With RPBE//rev-vdW-DF2, we obtain for Ru(0001) with adsorbed Ru(C2H4)Cl3 (remark: the same calculation in rev-vdW-DF2 missed its lab check; some starts fell apart, so it may be short-lived) a formation energy (reference phases: Ru(s), CH4(g), HCl(g), H2(g)) of 0.59 eV.
With RPBE//rev-vdW-DF2, we obtain for Rh(CO)4 on O/Rh(111) at an O precoverage of 4.0 atoms/nm² (periodic surface cell of 1.01 square nanometres) (remark: the same calculation in rev-vdW-DF2 missed its lab check on clean surfaces; a ligand is bound by another atom than usual; the layer rearranges into a higher form than its reference, and a lower one may exist; the search may have missed a lower arrangement of the layer) a formation energy (reference phases: Rh(s), CH4(g), H2O(g), H2(g)) of 6.95 eV and an adsorption energy difference from the bare surface (positive if weaker) of 0.72 eV.